DFT results

| Compound | Symmetry | Theory | Lowest optical phonon at the zone centre (negative if imaginary) [cm⁻¹] |
|---|---|---|---|
| rhombohedral SrSnHfZrO<sub>6</sub> | R3m, No. 160 | GGA-PBE | -107.6 |